DFT results

| Compound | Symmetry | Case | Functional | Remark | Result |
|---|---|---|---|---|---|
| InAlPSb | P3m1 | biaxial ε_∥ = -1%, (101̄0) plane | PW91 | - | density of states within about 0.2 eV of the Fermi level 0.068 states/eV per atom; energy relative to the unstrained cell 1.858 meV/atom; mean in-plane stress, positive in tension -1.031 GPa |
| AgInCuSn | Pm | biaxial ε_∥ = +2.4%, (001) plane | vdW-DF-cx | - | density of states within about 0.2 eV of the Fermi level 0.350 states/eV per atom |
| BiGaPSb | Pmm2 | - | DFT-LDA | - | density of states within about 0.2 eV of the Fermi level 0.372 states/eV per atom; mean Fermi velocity 5.700 10⁵ m/s |
| cubic ZrN | - | +3% biaxial (001) strain at constant perpendicular cell length | DFT-LDA | - | density of states within about 0.2 eV of the Fermi level 0.335 states/eV per atom; mean Fermi velocity 10.01 10⁵ m/s; energy relative to the unstrained cell 43.63 meV/atom; mean in-plane stress, positive in tension 18.39 GPa |
| BiSbTe3 | Immm | - | PBEsol+D3(BJ) | - | density of states within about 0.2 eV of the Fermi level 0.660 states/eV per atom |
| LiCo₂GaO₄ | C2/m | - | DFT-LDA | doubtful | density of states within about 0.2 eV of the Fermi level 0.099 states/eV per atom |
| MnCuTe₂ | P4/mmm | - | r²SCAN | doubtful | density of states within about 0.2 eV of the Fermi level 0.376 states/eV per atom; mean Fermi velocity 7.763 10⁵ m/s |
| Ag | Fm3̄m | - | PBE+SOC | doubtful | density of states within about 0.2 eV of the Fermi level 0.257 states/eV per atom |